First-principles data

strontium monoaluminate in #5 / r²SCAN (remark: signs depend on the cell's orientation) / piezoelectric stress coefficient (e34): -0.36 C/m² / piezoelectric stress coefficient (e36): 0.22 C/m²
BaAg2SiSe2S2 in C2 / r2SCAN+rVV10 and r2SCAN (remark: signs depend on the cell's orientation) / piezoelectric stress coefficient (e34): 0.00 C/m² / piezoelectric stress coefficient (e36): -0.05 C/m²
CdCu2SiTe2S2 in #5 / r²SCAN (remark: signs depend on the cell's orientation) / piezoelectric stress coefficient (e34): -0.09 C/m² / piezoelectric stress coefficient (e36): -0.10 C/m²
magnesium metavanadate in #38 / r²SCAN (remark: signs depend on the cell's orientation) / piezoelectric stress coefficient (e15): 0.02 C/m² / piezoelectric stress coefficient (e24): -0.16 C/m² / piezoelectric stress coefficient (e31): 0.09 C/m² / piezoelectric stress coefficient (e32): -0.16 C/m² / piezoelectric stress coefficient (e33): 0.32 C/m²
AlInCu2Se4 in #121 / r²SCAN (remark: signs depend on the cell's orientation) / piezoelectric stress coefficient (e14): -0.13 C/m² / piezoelectric stress coefficient (e36): -0.04 C/m²
V2HfSr3O9 in #5 / r2SCAN+U and HSE06 (remark: signs depend on the cell's orientation) / piezoelectric stress coefficient (e34): 1.20 C/m² / piezoelectric stress coefficient (e36): 0.68 C/m²
Au3Tb3Sb4 in #220 / r²SCAN (remark: signs depend on the cell's orientation) / piezoelectric stress coefficient (e14): -0.87 C/m²
ZrS2 in P63mc / r2SCAN+rVV10 and r2SCAN (remark: signs depend on the cell's orientation) / piezoelectric stress coefficient (e15): -0.06 C/m² / piezoelectric stress coefficient (e31): 0.04 C/m² / piezoelectric stress coefficient (e33): 0.01 C/m²
MnLa4OSe6 in #186 / r2SCAN and HSE06 (remark: signs depend on the cell's orientation) / piezoelectric stress coefficient (e15): -0.46 C/m² / piezoelectric stress coefficient (e31): -0.06 C/m² / piezoelectric stress coefficient (e33): -0.56 C/m²
Se2S in #1 / r2SCAN+rVV10 and r2SCAN (remark: signs depend on the cell's orientation) / piezoelectric stress coefficient (e31): 0.00 C/m² / piezoelectric stress coefficient (e32): 0.00 C/m² / piezoelectric stress coefficient (e33): -0.01 C/m² / piezoelectric stress coefficient (e34): -0.01 C/m² / piezoelectric stress coefficient (e35): -0.03 C/m² / piezoelectric stress coefficient (e36): 0.01 C/m²
MoSeS in P-6m2 / r2SCAN+rVV10 and r2SCAN (remark: signs depend on the cell's orientation) / piezoelectric stress coefficient (e22): 0.00 C/m²
InB5O10H2 in #5 / r²SCAN (remark: signs depend on the cell's orientation) / piezoelectric stress coefficient (e14): -0.02 C/m² / piezoelectric stress coefficient (e16): -0.15 C/m² / piezoelectric stress coefficient (e21): -0.56 C/m² / piezoelectric stress coefficient (e22): -1.19 C/m² / piezoelectric stress coefficient (e23): -0.27 C/m² / piezoelectric stress coefficient (e25): -0.16 C/m²